Simulation summary

compound, symmetry, case, method, remark, result
tantalum hemicarbide, P-3m1, "V_C–Cl complex, Cl adjacent to 6 Ta", r2SCAN meta-GGA, -, vibrational energy ħω of Cl in the fixed host (lowest of three modes) 46 meV; vibrational energy ħω of Cl in the fixed host (middle of three modes) 49 meV; vibrational energy ħω of Cl in the fixed host (highest of three modes) 49 meV
TaB2, P6/mmm, "Cl migration by the interstitial mechanism, at the highest saddle for diffusion within the (001) plane, Cl next to 2 B and 2 Ta", r2SCAN meta-GGA, "the real crystal is probably full of vacancies, unlike this ideal one", vibrational energy ħω of Cl in the fixed host (lower of two modes across the path) 65 meV; vibrational energy ħω of Cl in the fixed host (higher of two modes across the path) 65 meV